Simulation summary

ordered W1.5Mo1.5Al(10-10) surface (R32), 10.1 Å slab
functional: DFT-HSE06
remark: doubtful: it includes the strain energy of another functional's geometry
surface energy: 3.27 J/m2

ZrPd2O6 (P-31m), Ir_Pd center, substitution level 1/6
functional: DFT-HSE06
theoretical gap between filled and empty levels: 1.121 eV
net spin moment of the cell: 1 μB
largest spin moment on one atom: 0.706 μB

gallium(III) selenide (Ga2Se3) (C2/m), neutral V_Se center (site 3 of 3), Ga-rich limit, 30-atom supercell
functional: DFT (LDA)
remark: doubtful: it includes the strain energy of another functional's geometry
formation energy: 0.58 eV

cubic BAs (F-43m), Co substituting for B, 1 in 27
functional: DFT-PBEsol
remark: doubtful
substitution energy: 1.88 eV

SrMo6PS7 (R-3), large pair separation
functional: DFT-r2SCAN
density of states within about 0.4 eV of the Fermi level: 0.468 states/eV per atom

CaHOAt (C2/m), Se substituting for At, 1 in 8
functional: DFT-PBEsol
lattice constant a: 12.38 Å
lattice constant b: 4.008 Å
lattice constant c: 7.214 Å
mean distance from the doped site to its 2 nearest neighbours: 2.940 Å
change in volume per atom: -2.088 %

Nb2MoCo(110) surface (Fm-3m), 6.6 Å slab
functional: DFT-r2SCAN
remark: doubtful
work function: 4.52 eV

V3MnGa2C2 (P3m1), Pb_Ga center (next to 6 Ga and 6 V), with 25% lead
functional: DFT-PBEsol
remark: doubtful
lattice constant c: 12.59 Å
change in volume per atom: 4.899 %

CsTiSeS2 (P-1), (100) surface, 21.5 Å film
functional: AM05
electron affinity: 3.92 eV

Ga2AlAs3(010) surface (Cc), 3.5 Å slab
functional: DFT (LDA)
electron affinity: 3.75 eV

Ba4Ir3RhSb4F4 (I-42m)
functional: DFT (LDA)
remark: doubtful: it includes the strain energy of another functional's geometry
energy of mixing from BaRhSbF and BaIrSbF in the P4/nmm structure: -0.728 meV/atom

NiZnAs(001) surface (P4/nmm), 22.1 Å slab
functional: DFT (LDA)
work function: 4.80 eV

Pd4Cu3Ga2 (P-3m1)
functional: PET-OMat-S (machine-learned potential)
remark: without LO-TO splitting
highest zone-center phonon frequency: 209 cm-1

chalcopyrite CuInS2 (I-42d), Ta substituting for Cu, 1 in 8
functional: DFT-r2SCAN
remark: doubtful: the moment doesn't fit the electron count, so bands are partly filled on this k-mesh
net spin moment of the cell: 1.037 μB
largest spin moment on one atom: 0.586 μB

Fe2Al3Si (Fd-3m), Ge substituting for Al, 1 in 12
functional: DFT-PBEsol
substitution energy: 0.74 eV

HfTi2TaN4 (Pmm2), neutral Ti_Ta center, 32-atom supercell, referenced to the pure elements
functional: MS2
remark: doubtful: it includes the strain energy of another functional's geometry
formation energy: -1.09 eV

MgYCo4 (F-43m)
functional: r2SCAN-L
volume: 14.3 Å³/atom

antimony(III) telluride (Sb2Te3), Pb_Sb center in a sheet, with 5.56% lead
functional: DFT-HSE06
work function: 5.43 eV

AuNi3Sn3 (Cm), (010) surface, 10.0 Å film
functional: DFT-r2SCAN
surface energy: 1.23 J/m2

TaGaOCl4 (C2), sheet, 1 layer
functional: r2SCAN+rVV10
mean electron effective mass: 0.78 m_e

In2Ga2Se3Te (Cm), neutral Se-on-Te antisite, 48-atom cell, from the pure elements
functional: MACE-MPA-0+D3(BJ) (machine-learned potential)
formation energy: -0.51 eV

NbV5W4 (P4/mmm), (101) surface, 12.0 Å film
functional: DFT-HSE06
theoretical band gap: 0.00 eV

Pt3Ni5 (Cmmm)
functional: DFT-HSE06
largest spin moment on one atom: 1.340 μB

SrRh2Sn2 (P4/nmm), (100) surface, 6.8 Å film
functional: DFT-HSE06
density of states within about 0.2 eV of the Fermi level: 0.495 states/eV per atom

Zr4SnC2Sb (P-6m2)
functional: PET-OMat-S (machine-learned potential)
shear modulus (Hill average): 69.46 GPa
Young's modulus (Hill average): 176.3 GPa
elastic constant C11: 205.9 GPa
elastic constant C12: 81.96 GPa
elastic constant C13: 89.17 GPa
elastic constant C33: 213.5 GPa

Ba2YO3F(100) surface (P4/nmm), 10.8 Å slab
functional: DFT-PBEsol
surface energy: 0.63 J/m2

tantalum disulfide (TaS2) (R-3m), vanadium incorporated on the Ta sublattice, substitution level 1/8
functional: r2SCAN+D3(BJ)
density of states within about 0.4 eV of the Fermi level: 0.436 states/eV per atom
spin polarisation near the Fermi level: 15.79 %
largest spin moment on one atom: 1.955 μB

Fe13Si2(001) surface (C2/m), 14.0 Å slab
functional: WC
net magnetic moment: 1.95 μB/atom

K2FeRuS6 (R3m)
functional: MS2
remark: doubtful: it includes the strain energy of another functional's geometry
formation energy: -0.57 eV/atom

PdNi4Cu4 (I4/mmm)
functional: r2SCAN+rVV10
net magnetic moment: 0.23 μB/atom

Cs2Po5 (C2/m)
functional: DFT-r2SCAN
volume: 46.5 Å³/atom

HfZrSn2Se8 (P-3m1), As_Se center (site 2 of 4), substitution level 1/24
functional: HSE06+D3(BJ)
remark: doubtful
theoretical widest gap near the Fermi level: 0.641 eV